Simulation summary

Q: What does r2SCAN give for Na3US4 [Cmmm]?
A: The mean Bader charge (Na) is 0.86 e, the mean Bader charge (U) is 2.18 e and the mean Bader charge (S) is -1.19 e.

Q: What does r2SCAN give for MgAu2Zn6 [C2/m]?
A: The elastic constant (C44) is 27.4 GPa, the elastic constant (C55) is 23.1 GPa, the elastic constant (C66) is 40.0 GPa, the elastic constant (C15) is 6.2 GPa, the elastic constant (C25) is 21.6 GPa and the elastic constant (C35) is 9.7 GPa.

Task: estimate the r2SCAN result for Sr2As6O11 [P1].
Answer: shear modulus 19.7 GPa, Young's modulus 49.8 GPa, Poisson ratio 0.26, density 4.42 g/cm³, hydrostatic bulk modulus 30.3 GPa and universal anisotropy index 1.5

Q: What does r2SCAN give for Co2NiSi2 [P4/mbm]?
A: The volume is 11 Å³ per atom.